First-principles data

Task: estimate the DFT (r2SCAN) result for Sc5MgAl4 in P4/mmm.
Answer: bulk modulus K 74 GPa

Q: What does DFT (r2SCAN) give for OsTi3B4 in Pmmm, no. 47?
A: The bulk modulus K is 267 GPa.